DFT results

Crystal; Space group; Case; Theory; Remark; Result
CsNaCdO2; C2/c; -; SevenNet-0 (machine-learned potential); -; "shear modulus (Hill average) 12.57 GPa; Young's modulus (Hill average) 34.20 GPa; highest zone-centre vibration of the computed cell 420.5 cm⁻¹; Poisson's ratio (Hill average) 0.360; longitudinal speed of sound in a polycrystal 3.377 km/s; transverse speed of sound in a polycrystal 1.579 km/s"
barium vanadium fluoride BaV2F6; P-31m, trigonal; (10-11) surface, slab thickness = 14.3 Å; SevenNet-l3i5 (machine-learned potential); not the ground state; surface energy 0.44 J/m²
Fe4PtPd; F-43m; Au substituting for Fe, 25% Au; HSE06 hybrid DFT; -; "density of states within about 0.4 eV of the Fermi level 0.325 states/eV per atom; spin polarisation near the Fermi level -19.44 %; net spin moment of the cell 9.954 μB; largest spin moment on one atom 3.304 μB"
lanthanum rhodium phosphide LaRh2P2; P4/nmm, tetragonal; neutral Rh monovacancy (5-fold site), supercell size: 40 atoms; rev-vdW-DF2; -; density of states within about 0.4 eV of the Fermi level 0.551 states/eV per atom
Ti-Cr-Ir compound TiCrIr6; P-6m2, hexagonal; neutral Cr-on-Ir antisite defect (site 1 of 2), supercell size: 24 atoms; HSE06 hybrid DFT; -; "spin polarisation near the Fermi level 20.87 %; largest spin moment on one atom 3.106 μB"
barium gold tin arsenide Ba2Au2SnAs; P-6m2, hexagonal; Zn dopant on an As site, site fraction 1/4; HSE06 hybrid DFT; doubtful; substitution energy 1.40 eV
MgSb4Te7; P-3m1; neutral Sb vacancy (site 1 of 2), 48-atom cell, from the pure elements; r2SCAN meta-GGA; doubtful: it includes the strain energy of another functional's geometry; formation energy 1.72 eV
thortveitite-type Sc2Si2O7; -; Pd dopant on a Sc site, 25% Pd doping; DSH; -; "calculated gap between filled and empty levels 4.008 eV; net spin moment of the cell 1 μB; largest spin moment on one atom 0.734 μB"
thallium rhenium chloride Tl2ReCl6; Fm-3m, cubic; Pb dopant on a Tl site, site fraction 1/8; SCAN+rVV10; not the ground state; "net spin moment of the cell 11 μB; largest spin moment on one atom 2.199 μB"
zirconium ruthenium silicide Zr2RuSi2; Immm, orthorhombic; -; r2SCAN meta-GGA; -; calculated band gap 0.00 eV
scandium bismuth selenide ScBiSe3; P21/m, monoclinic; (010) surface, slab thickness = 5.9 Å; WC; -; ionization energy 5.03 eV
Rh-Hg compound RhHg2; P4/mmm, tetragonal; neutral Rh monovacancy, supercell size: 24 atoms, chemical potential limit: Rh-rich; DFT-LDA; doubtful: it includes the strain energy of another functional's geometry; formation energy 0.84 eV
Zr-Mo-Cu compound Zr2MoCu; P4/mmm, tetragonal; (110) surface, slab thickness = 9.4 Å; r2SCAN meta-GGA; -; surface energy 1.94 J/m²
La2Pd3AuGa4; P-4m2; neutral Au-on-La antisite, 30-atom cell, from the pure elements; PET-OMat-S (machine-learned potential); -; formation energy 2.82 eV
cesium rubidium arsenide CsRbAs3; Fmmm, orthorhombic; K dopant on a Cs site, site fraction 1/6; r2SCAN+D3(BJ)-ATM+SOC; doubtful: it includes the strain energy of another functional's geometry; substitution energy 0.24 eV
rubidium chromium chloride Rb2CrCl4; I4/mmm, tetragonal; (001) surface, slab thickness = 7.9 Å; HSE06 hybrid DFT; doubtful: it includes the strain energy of another functional's geometry; surface energy 0.08 J/m²
Zn3Sb2O6; P21/c, monoclinic; -; optB86b-vdW; doubtful: it includes the strain energy of another functional's geometry; formation energy -1.50 eV per atom
uranium osmium silicide UOs2Si2; C2/m, monoclinic; -; DFT (PBEsol); -; "lattice constant a 5.806 Å; lattice constant b 9.534 Å; lattice constant c 4.108 Å"
Mo-Rh-Zn compound MoRh2Zn; P4/mmm, tetragonal; (110) surface, slab thickness = 7.9 Å; HSEsol; -; density of states within about 0.2 eV of the Fermi level 0.411 states/eV per atom
Ga2NP; Cm, monoclinic; neutral Ga-on-P antisite defect (site 2 of 2), 32-atom simulation cell, with respect to the elemental phases; WC; doubtful: it includes the strain energy of another functional's geometry; formation energy 2.05 eV
Hf-Pt-Cu-In compound HfPtCuIn; F-43m, cubic; (110) surface, slab thickness = 6.8 Å; r2SCAN meta-GGA; -; surface energy 1.54 J/m²
Nb; -; substitutional Si, site fraction 1/32; DFT (PBEsol); -; density of states within about 0.4 eV of the Fermi level 1.238 states/eV per atom
tantalum tin oxide Ta2SnO6; C2/m, monoclinic; -; MACE-MPA-0 (machine-learned potential); -; lowest optical phonon at the zone centre (negative if imaginary) -75.47 cm⁻¹
Fe2Nb2O7; C2/m; (110) surface, 10.0 Å film; r2SCAN meta-GGA; -; surface energy 0.29 J/m²